Crystal, Space group, System, Functional, EA [eV]
cubic K2Pt(110) surface, #225, film thickness 10.6 Å, HSE06, 1.8